r2SCAN+U gives AgCrO3 (space group C2/c) a density of 5.14 g/cm³ and an energy above competing phases of 103 meV/atom.